BiInO3(100)/Ge(110) interface | r2SCAN+rVV10 with HSE06 band edges | conduction offset (film less substrate): 0.56 eV
NiBr2(0001)/PbS(111) interface | r2SCAN+rVV10 with HSE06 band edges (remark: this method missed its lab check) | conduction offset (film less substrate): 0.62 eV
PbBr2(001)/Bi2O2S(021) interface | r2SCAN+rVV10 with HSE06 band edges | conduction offset (film less substrate): 1.39 eV
Fd-3m Si(111) on P-3m1 ZrS2(0001) | r2SCAN+rVV10 with HSE06 band edges (remark: this method missed its lab check) | conduction offset (film less substrate): 0.17 eV
SrTiO3(110)/Pb2ZrTiO6(110) [perovskite (100)] interface | r2SCAN+rVV10 with HSE06 band edges (remark: this method missed its lab check) | conduction offset (film less substrate): -1.51 eV
Bi2O2Se(101)/Zn2SnO4(001) [spinel (100)] interface | r2SCAN+rVV10 with HSE06 band edges | conduction offset (film less substrate): -0.62 eV
Bi2O2Se(101)/CuScO2(10-10) interface | r2SCAN+rVV10 with HSE06 band edges | conduction offset (film less substrate): -2.22 eV
rhombohedral GeTe(11-20)/PbClF(001) interface | r2SCAN+rVV10 with HSE06 band edges (remark: this method missed its lab check) | conduction offset (film less substrate): -0.09 eV
Ba3Nb2O8(0001)/AlN(10-10) interface | r2SCAN+rVV10 with HSE06 band edges (remark: this method missed its lab check) | conduction offset (film less substrate): -2.82 eV
AlP(100)/Pb2ZrTiO6(100) [perovskite (110)] interface | r2SCAN+rVV10 with HSE06 band edges (remark: this method missed its lab check) | conduction offset (film less substrate): 0.41 eV
ZnGa2O4(111)/BiNbO4(010) interface | r2SCAN+rVV10 with HSE06 band edges (remark: this method missed its lab check) | conduction offset (film less substrate): 0.16 eV
Rb2S5(001)/PbSe(100) interface | r2SCAN+rVV10 with HSE06 band edges (remark: this method missed its lab check) | conduction offset (film less substrate): 1.33 eV
Pnma BiCuS2(001) on Pnma InSbS3(001) | r2SCAN+rVV10 with HSE06 band edges (remark: this method missed its lab check) | conduction offset (film less substrate): -0.36 eV
PbSe(100)/CuPN2(101) interface | r2SCAN+rVV10 with HSE06 band edges (remark: this method missed its lab check) | conduction offset (film less substrate): -1.62 eV
Gd2Ti2O7(110)/PbS(110) interface | r2SCAN+rVV10 with HSE06 band edges (remark: 4f levels left out; this method missed its lab check) | conduction offset (film less substrate): 0.29 eV
Bi2Se3O10(100)/ZnAs2(100) interface | r2SCAN+rVV10 with HSE06 band edges (remark: this method missed its lab check) | conduction offset (film less substrate): -0.87 eV